Calculated properties

r²SCAN+rVV10 gives Ga3AsSe3 (Cm) a r.m.s. amplitude of vibration of gallium parallel to the a axis at 298 K of 0.102 angstrom, a r.m.s. amplitude of vibration of gallium parallel to the b axis at 298 K of 0.102 angstrom, a r.m.s. amplitude of thermal vibration of Ga along the c-axis at T = 298 K of 0.103 angstrom, a r.m.s. amplitude of vibration of arsenic parallel to the a axis at 298 K of 0.090 angstrom, a r.m.s. amplitude of vibration of arsenic parallel to the b axis at 298 K of 0.095 angstrom and a r.m.s. amplitude of thermal vibration of As along the c-axis at T = 298 K of 0.093 angstrom.